Computed values

We ran DFT-PBEsol on the (11-20) face of BTeZr2 [P6_3/mmc, no. 194] (5.4 Å thin film) and found that its mean distance to the nearest neighbour is 2.478 Å, its distance between the film's outermost nuclei is 4.265 Å and its shortest distance between two atoms is 2.326 Å.
When the (11-20) surface of MnNiSn [P63/mmc] (8.6 Å film) is calculated with DFT (r2SCAN), the mean distance to the nearest neighbour is 2.586 Å, the distance between the film's outermost nuclei is 7.277 Å and the shortest distance between two atoms is 2.504 Å.
We ran DFT-PBEsol on the (100) face of BaFeP2W [I-4m2, no. 119] (5.8 Å thin film) and found that its mean distance to the nearest neighbour is 2.490 Å, its distance between the film's outermost nuclei is 4.310 Å and its shortest distance between two atoms is 2.247 Å.
We ran DFT-PBEsol on a (110) film of Fe2RhZr3 (t_film ≈ 9 Å, surface ∥ parent {110}_cubic, outermost Fe → Ru) and found that its mean distance to the nearest neighbour is 2.670 Å, its height between the outermost atoms is 6.987 Å and its distance from a replaced site to the nearest atom of the rest of the film is 2.575 Å.
When a (001) film of C5Hf4V (t_film ≈ 11 Å, surface ∥ parent {100}_cubic, outermost C → Ge) is calculated with DFT-PBEsol, the mean distance to the nearest neighbour is 2.274 Å, the height between the outermost atoms is 11.88 Å and the distance from a replaced site to the nearest atom of the rest of the film is 2.750 Å.
When the (001) surface of HfGe [Fm-3m] (5.4 Å film) is calculated with DFT (r2SCAN), the mean distance to the nearest neighbour is 2.742 Å, the distance between the film's outermost nuclei is 3.177 Å and the shortest distance between two atoms is 2.742 Å.
When the (010) face of Bi2ClInS4 [C2/m, no. 12] (5.8 Å thin film) is calculated with DFT (r2SCAN), the mean distance to the nearest neighbour is 2.574 Å, the distance between the film's outermost nuclei is 4.390 Å and the shortest distance between two atoms is 2.319 Å.
When the (110) surface of ScV2 [I4/mmm] (6.7 Å film) is calculated with DFT (r2SCAN), the mean distance to the nearest neighbour is 2.526 Å, the distance between the film's outermost nuclei is 4.895 Å and the shortest distance between two atoms is 2.333 Å.